CoSi2 [Fm-3m, #225], off-center Mo on the Co site by GGA-PBEsol (remark: not checked against measurements) -> formation energy relative to that of Mo's most stable site (extreme Co-rich limit, where a native defect costs no energy) 1.63 eV, formation energy relative to that of Mo's most stable site (extreme Si-rich limit, where a native defect costs no energy) 0.77 eV, formation energy relative to that of Mo's most stable site (chemical potentials midway between their two extremes) 1.20 eV